With DFT-LDA, we obtain for GeO2(0 0 1) surface in No. 96 (t_film = 9.1 Å) an ionization potential of 8.37 eV.